According to DFT (PBEsol), CrWHfC3 [P3m1] has a DOS near EF (about ±0.2 eV) of 0.358 states/eV per atom, a spin polarization around the Fermi energy of 23.29 % and a maximum spin magnetic moment on a single atom of 1.679 μ_B.
According to r²SCAN+rVV10, MoWP2Br2 [P-6m2] (at 1 GPa) has a DOS near EF (about ±0.2 eV) of 0.971 states/eV per atom.
According to r2SCAN meta-GGA, PtIr [R-3m] has a DOS near EF (about ±0.2 eV) of 1.258 states/eV per atom and a ⟨vF⟩ of 5.004 10⁵ m/s.
According to r2SCAN meta-GGA, ordered Ta0.5Nb0.5C [P4/mmm] has a DOS near EF (about ±0.2 eV) of 0.324 states/eV per atom and a ⟨vF⟩ of 8.960 10⁵ m/s.
At the r2SCAN meta-GGA level, dhcp palladium [P63/mmc] (+3% biaxial strain in the (0001) plane) shows a DOS near EF (about ±0.2 eV) of 2.225 states/eV per atom.
At the DFT (PBEsol) level, Ga2AlNAs2 [P3m1] (-0.75% biaxial strain in the (0001) plane) shows a DOS near EF (about ±0.2 eV) of 0.106 states/eV per atom.
At the DFT-LDA level, CoFePt2Ni4 [Pmmm] shows a DOS near EF (about ±0.2 eV) of 1.358 states/eV per atom, a spin polarization around the Fermi energy of -57.51 % and a maximum spin magnetic moment on a single atom of 2.714 μ_B.
According to DFT (PBEsol), AlNiLi2O4 [C2/m] (-0.75% biaxial strain in the (001) plane) has a DOS near EF (about ±0.2 eV) of 0.275 states/eV per atom, a spin polarization around the Fermi energy of 99.85 %, a maximum spin magnetic moment on a single atom of 0.741 μ_B, a strain energy Es of 0.885 meV/atom and a ⟨σ∥⟩ (tension positive) of -1.982 GPa.